r²SCAN on HSE06 geometries run on α-quartz SiO2 (P3221), Y on Si's site, charge +1, spin 1, about C1 symmetry, nucleus: O with 1 Si at 1.59 Å and 1 Y at 2.06 Å, 2.59 Å from the atom with the most spin (remark: a lower, rearranged state exists) finished: e²qQ/h for ¹⁷O = -2.52 MHz, spin density integrated over the atom's Voronoi cell = 0.074 electrons